First-principles data

According to r²SCAN0, Ba4HfO6 (space group R-3c) has a total magnetic moment per atom of 0.0 μB per atom.